DFT results

YNaOS [P3m1], (11-20) surface, 8.5 Å film; r2SCAN; ionization potential: 5.01 eV